Relaxed structures from a DFT study of an As vacancy near the interface of Al2O3 on In-terminated InAs(001)

They can include metastable forms and reference structures, such as a clean host or a free molecule. Learned potentials proposed many of the starting structures, and made any amorphous part.

A periodic cell (Al62As39H2In48O104, charge +2, net moment 1 μB), relaxed in HSE06:
255
Lattice="12.2171 0 0 0 12.2171 0 -0.1269 -0.2775 28.9809" pbc="T T T"
In 3.301 5.467 0.028
O 10.153 10.006 0.022
In 2.715 0.201 0.317
In 6.312 8.77 0.518
In 6.157 3.051 0.638
In 8.93 6.156 0.591
In 11.942 9.008 0.552
In 9.269 11.806 0.65
As 1.38 4.213 1.466
As 4.436 7.344 1.664
As 1.446 10.605 1.786
As 10.715 1.365 1.899
As 4.401 1.512 1.876
As 7.408 10.611 2.02
As 10.594 7.43 2.135
As 7.526 4.614 2.175
In 2.958 8.974 3.218
In 0.033 5.799 3.268
In 9.114 2.927 3.388
In 2.825 2.999 3.352
In -0.012 12.074 3.449
In 5.866 12.151 3.448
In 5.855 6.052 3.524
In 9.005 9.037 3.474
As 1.445 7.457 4.821
As 7.503 1.423 4.901
As 10.653 4.418 4.917
As 4.392 10.504 4.888
As 10.578 10.581 4.939
As 1.427 1.431 4.978
As 4.348 4.457 4.973
As 7.453 7.538 5.009
In 5.955 2.933 6.427
In 9.03 5.928 6.394
In 12.087 8.962 6.372
In 2.923 12.056 6.44
In 9.001 12.089 6.436
In 12.068 2.896 6.502
In 2.88 6.015 6.493
In 5.928 9.064 6.492
As 10.518 7.474 7.942
As 1.365 10.521 7.939
As 4.447 1.382 7.978
As 10.483 1.401 8.012
As 7.485 4.434 7.99
As 1.339 4.473 8.014
As 4.429 7.513 8.031
As 7.461 10.594 8.007
In 12.037 12.054 9.43
In 2.89 2.921 9.455
In 11.969 5.942 9.522
In 5.961 5.961 9.526
In 8.932 8.957 9.452
In 2.902 9.063 9.51
In 8.947 2.892 9.567
In 5.937 12.096 9.551
As 10.544 10.449 10.947
As 1.297 1.423 10.965
As 4.43 4.383 11.029
As 1.334 7.497 10.955
As 10.424 4.449 11.13
As 7.424 7.513 11.092
As 4.389 10.606 11.083
As 7.446 1.352 11.203
In 2.858 5.97 12.422
In 2.789 -0.067 12.504
In 11.994 2.883 12.548
In 12.088 8.995 12.517
In 9.233 12.088 12.46
In 5.9 9.069 12.622
In 5.908 2.956 12.695
In 8.923 6.016 12.676
H 6.994 10.044 13.658
As 1.34 4.449 13.984
As 4.233 7.538 13.981
As 1.185 10.753 14.019
As 10.566 7.557 14.106
As 10.556 1.3 14.213
As 4.229 1.446 14.188
As 7.275 4.589 14.284
In 9.342 9.792 15.068
In 8.56 2.565 15.295
In 2.839 9.333 15.386
In 3.018 3.308 15.625
In 0.033 5.987 15.598
In 5.557 6.107 15.787
In 5.4 -0.078 15.943
In 11.939 11.983 15.945
O 7.139 1.134 15.993
O 4.705 10.133 16.077
O 11.13 10.058 16.296
O 6.746 7.872 16.445
O 3.962 4.892 16.581
O 10.969 5.195 16.875
O 1.563 6.712 16.938
Al 5.326 8.779 17.069
O 8.409 9.949 17.122
O 1.348 0.046 17.256
O 8.918 2.574 17.33
O 4.327 7.355 17.259
O 2.312 2.595 17.446
O 1.863 9.537 17.411
O 9.698 7.787 17.468
O 11.47 1.451 17.631
Al 7.978 8.265 17.614
Al 9.759 5.997 17.742
Al 3.148 6.058 17.731
Al 7.251 1.309 17.771
O 8.172 5.274 17.781
Al 10.805 9.192 17.789
O 5.901 0.142 18.015
Al 0.944 1.587 18.06
Al 1.378 8.016 18.101
Al 1.924 11.043 18.365
O 8.64 0.428 18.452
Al 8.232 3.716 18.499
O 5.852 9.619 18.503
Al 8.75 10.946 18.527
Al 9.999 1.675 18.611
O 6.73 2.766 18.688
O 10.482 10.621 18.795
O 12.032 8.415 18.854
O 3.479 11.313 18.926
Al 5.147 11.157 19.038
Al 2.862 3.079 19.085
O 2.616 4.823 19.055
O 2.562 7.348 19.196
O 7.518 7.684 19.211
O 5.536 5.104 19.419
O 10.024 5.947 19.475
O 1.542 2.039 19.711
O 9.221 2.942 19.763
O 0.845 11.442 19.834
Al 6.394 6.479 19.883
O 8.108 10.128 19.89
Al 5.805 3.511 20.025
O 4.243 2.6 20.099
O 11.607 3.42 20.133
Al 11.27 11.452 20.141
O 10.684 0.884 20.197
Al 6.605 9.119 20.186
O 0.271 6.197 20.301
O 5.307 7.812 20.34
Al 11.178 5.028 20.429
Al 1.919 5.581 20.515
Al 3.6 7.862 20.519
Al 11.668 7.812 20.552
O 5.609 10.692 20.753
Al 9.13 6.583 20.889
O 9.924 8.144 20.958
Al 10.115 2.3 21.226
Al 0.613 2.729 21.194
O 7.504 6.087 21.226
O 3.017 9.363 21.221
Al 1.664 -0.136 21.352
Al 8.966 9.717 21.419
O 6.747 3.577 21.535
O 3.084 6.484 21.484
O 10.652 10.509 21.506
O 3.417 -0.005 21.572
O 5.995 1.057 21.609
Al 4.275 1.591 21.641
O 1.599 4.188 21.647
O 10.214 5.492 21.844
O 7.399 8.799 21.923
Al 4.151 10.561 21.942
O 0.326 8.26 21.956
O 1.071 1.276 22.144
Al 6.647 11.731 22.25
O 8.331 11.188 22.284
O 8.858 1.71 22.358
O 0.905 10.879 22.401
O 11.356 2.708 22.477
Al 1.711 9.293 22.491
Al 7.126 2.165 22.559
Al 7.089 5.157 22.696
O 3.935 2.647 22.94
O 5.284 5.16 22.951
Al 4.025 6.395 22.959
O 4.84 7.906 23.099
Al 11.494 10.733 23.069
O 5.429 10.9 23.167
Al 9.039 0.187 23.435
Al 1.431 4.581 23.411
Al 6.544 8.157 23.373
O 10.918 0.167 23.495
O 8.529 4.444 23.483
O 0.075 5.645 23.518
Al 0.02 1.545 23.597
Al 10.375 5.208 23.636
O 3.077 10.363 23.582
O 7.207 0.589 23.749
Al 0.039 7.498 23.828
O 1.811 8.223 23.849
Al 4.853 3.723 23.901
O 2.825 5.561 24.037
O 7.225 6.623 23.963
O 6.463 2.9 24.135
O 11.558 9.377 24.179
O 1.037 3.102 24.273
O 10.427 6.887 24.296
Al 4.319 11.294 24.437
O 8.959 11.331 24.934
O 4.545 0.674 25.021
O 6.591 9.073 24.96
Al 8.34 3.631 25.055
Al 2.699 9.176 25.072
O 0.718 0.845 25.222
O 10.129 4.129 25.219
Al 6.544 1.281 25.31
O 4.547 4.536 25.514
Al 7.518 10.453 25.534
Al 3.425 5.945 25.715
O 0.375 7.544 25.706
O 3.607 7.746 25.748
Al 7.343 6.412 25.765
O 4.236 10.155 25.783
O 8.223 2.012 25.853
Al 1.338 2.427 25.869
Al 12.009 9.294 25.923
Al 10.47 6.954 26.045
O 1.465 10.143 26.023
O 7.298 4.63 26.132
Al 5.233 8.433 26.183
O 6.482 11.731 26.197
O 11.409 10.944 26.429
Al 0.724 11.771 26.439
O 5.866 6.861 26.547
O 8.767 7.11 26.506
Al 4.145 1.39 26.59
O 5.676 2.263 26.634
Al 9.721 11.193 26.55
O 2.809 2.38 26.69
Al 10.944 4.018 26.773
Al 5.7 4.054 26.754
O 8.459 9.968 26.926
O 0.219 3.122 27.001
O 11.408 5.706 27.003
O 10.745 8.47 26.951
O 2.319 5.672 27.066
Al 5.143 10.986 27.107
Al 0.763 6.594 27.172
Al 8.73 1.817 27.584
O 4.083 -0.013 27.732
O 9.465 0.215 27.719
O 5.536 9.406 27.723
Al 9.113 8.582 27.783
O 10.093 2.906 27.854
O 0.986 0.382 28.002
H 9.152 5.025 28.148
O 5.022 4.26 28.376
O 0.918 7.544 28.573
O 7.532 1.728 28.802
In 11.948 2.09 28.808
O 8.014 7.75 28.943

A periodic cell (Al62As40H2In48O104), relaxed in r2SCAN:
256
Lattice="12.2171 0 0 0 12.2171 0 -0.1269 -0.2775 28.9809" pbc="T T T"
In 3.295 5.442 0.019
In 2.702 0.214 0.329
In 6.3 8.743 0.522
In 11.945 9.038 0.529
In 6.166 3.032 0.635
In 8.934 6.133 0.571
In 9.229 11.843 0.658
As 1.36 4.21 1.419
As 4.409 7.336 1.626
As 1.443 10.618 1.767
As 10.711 1.377 1.885
As 4.394 1.527 1.862
As 7.37 10.625 1.981
As 10.603 7.433 2.086
As 7.521 4.618 2.154
In 0.043 5.812 3.242
In 2.96 8.983 3.196
In 2.811 3.027 3.327
In 9.126 2.95 3.378
In 9.003 9.062 3.411
In -0.014 12.09 3.436
In 5.86 12.168 3.442
In 5.846 6.071 3.497
As 1.45 7.47 4.776
As 7.51 1.442 4.856
As 1.428 1.456 4.942
As 10.668 4.448 4.887
As 4.336 4.481 4.93
As 7.447 7.581 4.945
As 4.385 10.519 4.855
As 10.571 10.592 4.887
In 9.043 5.994 6.337
In 12.078 8.97 6.326
In 5.945 2.944 6.377
In 2.928 12.086 6.413
In 9.019 12.12 6.399
In 12.087 2.931 6.485
In 2.88 6.039 6.471
In 5.932 9.09 6.465
As 4.443 1.414 7.931
As 7.487 4.486 7.873
As 10.53 7.505 7.908
As 1.344 10.553 7.868
As 10.505 1.428 7.964
As 1.356 4.506 7.991
As 4.431 7.541 7.997
As 7.471 10.631 7.95
In 2.906 2.953 9.448
In 8.971 9.038 9.414
In 2.863 9.101 9.445
In 12.058 12.085 9.416
In 5.98 -0.056 9.499
In 8.981 2.999 9.461
In 5.967 5.946 9.464
In 11.984 5.978 9.508
As 1.324 1.446 10.941
As 10.525 10.555 10.93
As 7.443 1.534 11.043
As 4.435 4.424 11.027
As 1.343 7.538 10.951
As 7.483 7.492 11.009
As 4.355 10.684 11
As 10.454 4.475 11.089
In 5.481 8.678 12.217
In 9.116 0.015 12.366
In 2.809 -0.002 12.541
In 11.968 2.852 12.536
In 2.808 5.945 12.452
In 12.076 9.077 12.475
In 5.924 2.982 12.702
In 8.931 5.984 12.669
H 7.051 9.692 13.333
As 1.349 4.37 14.003
As 10.636 7.515 14.04
As 1.189 10.782 14.016
As 4.205 7.436 14.108
As 7.577 10.912 14.095
As 10.554 1.299 14.198
As 4.338 1.403 14.217
As 7.329 4.591 14.314
In 9.386 9.463 15.238
In 8.699 2.655 15.397
In 2.802 9.342 15.399
In 3.082 3.241 15.615
In 0.053 5.97 15.56
In 5.71 11.976 15.778
In 5.664 6 15.92
In 11.925 11.97 15.95
O 7.189 1.33 16.106
O 4.646 10.088 16.169
O 11.137 10 16.341
O 6.777 7.893 16.5
O 3.977 4.818 16.64
O 10.855 5.254 16.765
O 1.559 6.643 16.978
Al 5.298 8.725 17.087
O 1.408 -0.003 17.248
O 8.41 10.008 17.237
O 4.374 7.264 17.348
O 9.152 2.749 17.427
O 1.834 9.49 17.447
O 2.329 2.57 17.46
O 9.636 7.837 17.495
O 11.526 1.374 17.702
Al 3.147 5.993 17.748
Al 9.679 6.036 17.693
Al 7.918 8.367 17.733
O 8.08 5.309 17.844
Al 7.206 1.297 17.856
Al 10.79 9.205 17.863
O 5.966 0.048 18.01
Al 1.007 1.523 18.067
Al 1.348 7.965 18.115
Al 1.94 10.997 18.374
O 8.673 0.526 18.52
O 5.892 9.539 18.531
Al 8.288 3.753 18.574
Al 8.757 11.029 18.601
Al 10.087 1.761 18.664
O 6.799 2.773 18.764
O 10.486 10.655 18.842
O 12.011 8.395 18.893
Al 5.161 11.092 19.006
O 3.485 11.224 19.002
Al 2.888 3.045 19.087
O 2.621 4.786 19.087
O 2.532 7.316 19.227
O 7.556 7.678 19.318
O 10.014 5.944 19.421
O 5.501 5.096 19.465
O 1.63 1.925 19.743
O 0.845 11.431 19.839
O 9.28 3.027 19.897
O 11.792 3.468 19.923
Al 6.38 6.468 19.906
O 8.108 10.153 19.943
O 4.275 2.574 20.104
Al 5.815 3.511 20.057
Al 6.608 9.11 20.25
Al 11.285 11.47 20.175
O 10.694 0.909 20.276
Al 11.162 4.984 20.35
O 0.253 6.185 20.326
O 5.3 7.799 20.394
Al 1.903 5.564 20.518
Al 3.581 7.845 20.523
Al 11.664 7.788 20.581
Al 9.111 6.575 20.839
O 5.612 10.675 20.763
O 9.919 8.133 20.979
Al 0.615 2.725 21.123
O 7.499 6.058 21.24
O 3.011 9.345 21.24
Al 1.661 -0.103 21.331
Al 10.031 2.242 21.325
O 3.067 6.473 21.505
Al 8.979 9.711 21.457
O 10.653 10.517 21.535
O 3.41 -0.007 21.594
O 5.99 1.029 21.634
Al 4.27 1.578 21.643
O 6.738 3.554 21.576
O 1.613 4.16 21.65
O 10.208 5.463 21.791
Al 4.141 10.557 21.929
O 0.32 8.266 21.979
O 7.397 8.798 21.969
O 1.04 1.292 22.141
O 8.335 11.178 22.331
Al 6.64 11.697 22.27
O 11.342 2.763 22.41
O 0.904 10.905 22.402
O 8.815 1.695 22.461
Al 1.707 9.309 22.51
Al 7.078 2.138 22.606
Al 7.084 5.144 22.709
O 3.923 2.634 22.948
O 5.274 5.15 22.959
Al 4.015 6.387 22.97
Al 11.499 10.763 23.09
O 4.829 7.895 23.157
O 5.408 10.872 23.177
Al 1.422 4.571 23.395
Al 6.538 8.147 23.407
Al 9.014 0.168 23.508
O 10.901 0.203 23.51
O 8.531 4.432 23.482
O 0.071 5.644 23.496
Al 0.009 1.579 23.584
Al 10.375 5.2 23.59
O 3.053 10.358 23.591
O 7.168 0.544 23.794
Al 0.038 7.495 23.808
Al 4.833 3.717 23.913
O 1.816 8.211 23.857
O 2.815 5.539 24.043
O 7.22 6.606 23.981
O 6.437 2.882 24.162
O 11.56 9.394 24.183
O 0.997 3.105 24.268
O 10.411 6.882 24.267
Al 4.295 11.293 24.438
O 4.533 0.671 25.032
O 6.592 9.066 24.986
O 8.968 11.309 24.977
Al 8.362 3.618 25.056
Al 2.71 9.161 25.079
O 0.738 0.836 25.2
O 10.149 4.106 25.197
Al 6.529 1.265 25.341
O 4.554 4.537 25.523
Al 7.509 10.452 25.565
Al 3.406 5.925 25.721
O 0.345 7.527 25.689
O 8.225 1.995 25.848
Al 7.349 6.398 25.779
O 3.601 7.726 25.775
O 4.234 10.147 25.783
Al 1.332 2.424 25.862
Al 12.016 9.292 25.926
Al 10.473 6.962 26.022
O 1.475 10.128 26.025
O 7.312 4.614 26.132
Al 5.231 8.416 26.204
O 6.474 11.731 26.232
O 11.424 10.943 26.428
Al 0.739 11.768 26.427
O 8.772 7.109 26.5
Al 4.131 1.396 26.601
O 5.88 6.85 26.575
Al 9.734 11.152 26.602
O 5.674 2.255 26.659
O 2.818 2.423 26.662
Al 10.94 4.017 26.767
Al 5.709 4.051 26.763
O 10.733 8.483 26.938
O 0.21 3.117 26.985
O 2.284 5.638 27.045
O 11.391 5.708 27.001
O 8.432 9.96 26.96
Al 5.126 10.979 27.124
Al 0.753 6.584 27.161
Al 8.74 1.807 27.58
O 4.06 -0.012 27.725
O 9.497 0.222 27.715
O 5.521 9.397 27.73
O 10.075 2.922 27.849
Al 9.109 8.576 27.796
O 1 0.398 27.972
H 9.108 5.033 28.098
O 5.034 4.265 28.376
O 0.929 7.581 28.527
O 7.538 1.673 28.799
In 11.95 2.083 28.807
O 8.015 7.744 28.944
O 10.023 9.768 28.974
